We ran GGA-PBEsol on CdSn3Se4 (P4/mmm) and found that its lowest zone-center optical phonon frequency (negative if imaginary) is 21.62 cm-1. We ran PET-OMat-S (machine-learned potential) on LaAg2Zn (R-3m) and found that its lowest zone-center optical phonon frequency (negative if imaginary) is 17.26 cm-1. We ran optB88-vdW on CoNi2InSb (P-6m2) and found that its lowest zone-center optical phonon frequency (negative if imaginary) is 85.37 cm-1. We ran MACE-MPA-0 (machine-learned potential) on RuCoNiAl (I-4m2) and found that its lowest zone-center optical phonon frequency (negative if imaginary) is 130.9 cm-1. We ran GGA-PBEsol on TiMnAl2 (P4/mmm) and found that its lowest zone-center optical phonon frequency (negative if imaginary) is 180.3 cm-1. We ran GGA-PBEsol on AuCrTe2 (R-3m) and found that its lowest zone-center optical phonon frequency (negative if imaginary) is 50.85 cm-1. We ran PET-OMat-S (machine-learned potential) on IrNi5 (Cm) and found that its lowest zone-center optical phonon frequency (negative if imaginary) is 106.6 cm-1. We ran GGA-PBEsol on In5GaP6 (C2) and found that its lowest zone-center optical phonon frequency (negative if imaginary) is 65.66 cm-1.